DFT results

Formula  Space group  System  Theory  Remark  Result  observed
ZnRh2Y2(010) surface  C2/c  10.6 Å film  r2SCAN+SOC  -  workfunction 3.3 eV  -
Rh3Ti2Y(101) surface  P4/mmm  8.8 Å film  LDA  doubtful: it includes the strain energy of another functional's geometry  surface energy 2.2 J m-2  -
TaTlF6  R-3  Pb_Tl, 1 in 4  r2SCAN  -  total spin magnetic moment of the cell 1 Bohr magnetons; max. atomic spin moment m_s 0.240 Bohr magnetons  -
AgPS4  P-1  V_Ag^× (site 2 of 2), 36-atom cell  r2SCAN+D3(BJ)  -  mean outward displacement of first-shell atoms from the defect site -0.214 Å; largest host-atom relaxation distance 1.100 Å  -
CoLa2SrBaTe2O12  R3  -  r2SCAN+rVV10  -  net magnetic moment μ 0.2 μB/atom  -
WHfO4  -  film with its surfaces parallel to the (100) planes, about 10 Å thick ({110} on the underlying tetragonal axes), with S for the outermost O  PBEsol  -  mean density of states in a window of roughly ±0.2 eV centred on E_F 0.475 states/eV per atom  -
Sc4As3Se  Pm-3m  Cl_Se, 1 in 4  PET-OMat-S (machine-learned potential)  -  substitutional energy 0.5 eV  -
Al2MgSe4  I-4  Se_i^×, 56-atom cell, from the pure elements  r2SCAN  -  energy of formation 1.8 eV  -
Al5Co4Ta(101) surface  P4/mmm  8.3 Å film  LDA  -  mean density of states in a window of roughly ±0.2 eV centred on E_F 0.705 states/eV per atom  -
mercury thioindate  I4_1/amd  S_i^×, 28-atom cell, from the pure elements  PBEsol+D3(BJ)  doubtful: it includes the strain energy of another functional's geometry  energy of formation 0.8 eV  -
beta-cobalt metal(110) surface  -  11.0 Å film  PBEsol  -  workfunction 4.5 eV  Co (fcc, Fm-3m): work function 5 eV
Rb2Cs2OBr2  I4/mmm  -  TPSS  doubtful: it includes the strain energy of another functional's geometry  E_form -1.5 eV/atom  -